1. BeGd$_{2}$O$_{5}$Sr (space group No. 62), (100) surface: r2SCAN surface energy 1.08 J/m²
2. GeLaNi$_{2}$Sb (space group No. 129), (101) surface, treated as non-magnetic: r2SCAN work function 3.15 eV
3. O$_{7}$Sc$_{5}$ (space group No. 12), (101) surface: r2SCAN+rVV10 work function 2.75 eV
4. HfSe$_{4}$Ta (space group No. 6): r2SCAN density 7.51 g/cm³, energy above competing phases 136 meV/atom, cohesive energy 5.18 eV/atom, states at Fermi level 0.16 per eV per atom
5. monoclinic BLi$_{3}$N$_{2}$: HSE06 calculated least direct gap 4.84 eV, density 1.78 g/cm³, energy above competing phases -170 meV/atom; vs experimental value: density = 1.74 g/cm³ (β, monoclinic, experimental density)
6. Ir$_{4}$La$_{8}$Sr (space group No. 12): r2SCAN volume 35.9 Å³ per atom
7. NbO$_{28}$Ta$_{7}$Zn$_{8}$ (space group No. 8): r2SCANh formation energy -2.49 eV per atom
8. CuInMgTe$_{3}$ (space group No. 122): r2SCAN+rVV10 shear modulus 18 GPa, Young's modulus 47 GPa
9. RhS$_{32}$Ti$_{15}$ (space group No. 160): r2SCAN shear modulus 29 GPa, Young's modulus 74 GPa
10. CrMoZr (space group No. 74): r2SCAN largest atomic moment 2.24 μB, magnetisation 0.00 T, size of the spin polarisation at Fermi level 0.00 %, lead of parallel spins over the best other order -143 meV per magnetic atom
11. S$_{5}$SbTe (space group No. 1): r2SCAN+rVV10 density 3.34 g/cm³, energy above competing phases 106 meV/atom, cohesive energy 2.96 eV/atom
12. AsCrPd$_{5}$ (space group No. 123): r2SCAN magnetic moment 0.00 μB per atom